{"compound": "amorphous oxide of In and Ga in the atomic ratio 2:1", "system": "O atom (of a hydroxyl; neighbours In at 2.19 Å (which has 6 O), In at 2.20 Å (6 O), In at 2.34 Å (4 O); H at 0.974 Å; 0.97 Å from the defect) at interstitial H (charge -1; as a hydroxyl; nearest metals In at 2.5 Å, Ga at 2.6 Å, In at 2.6 Å, In at 2.7 Å and In at 3.3 Å)", "method": "r2SCAN", "remark": "such values missed their lab check; a learned potential made the glass; metals trap two of the electrons, and in HSE06 such forms are almost never as stable as charge +1", "¹⁷O NMR quadrupolar coupling parameter C_Q [MHz]": -5.63, "η (EFG)": 0.57}